Computed values

crystal & case & theory & remark & surface-normal component of the infrared intensity per cell [km/mol] \\
\hline
α-cristobalite SiO2(101) with 4.9 single silanols per nm² & band of the Si-O stretch of OH bonded to Si (mixed with the motion of the slab's own bonds; 2 modes per cell) at the reacting site after the step O-HfCl3* + tBuOH → O-HfCl2(OtBu)* + HCl (earlier: HfCl4 binds at O-H and loses Cl as HCl), 1.6 nm² cell & DFT-PBEsol & not checked against measurements; the product may have lower forms & 42 \\